Simulation summary

AlRu [Pm-3m, cubic], tensile loading in the [111] direction, uniaxial stress state by GGA-PBEsol (remark: not checked against measurements; in r2SCAN an instability sets in before the peak) -> engineering tensile strain at peak stress 17.5 %
Ta in place of Hf paired with N in place of O at the 180° domain wall on (010) in polar orthorhombic (Pca21) HfO2, with tetragonal displacements inverted across the wall and no slip of the polar layers, giving local Pbca order, defect associate of charge 0 occupying (0, 0, 0) and (0.25, -0.25, 0.25) in reduced coordinates of the nonpolar parent, 3-fold oxygen site, 53 Å² of wall per associate, wall motion taking oxygen across the cation plane by r2SCAN+rVV10 (remark: not checked against measurements) -> migration barrier for the domain-wall step through the defect, easier direction 0.835 eV, migration barrier for the domain-wall step through the defect, harder direction 0.937 eV, Ea for domain-wall motion past the defect (overall, easy direction) 0.911 eV, ΔE_barrier for the DW to pass the defect, overall, harder direction 0.937 eV, Eb of the pristine domain wall (same wall area) 0.826 eV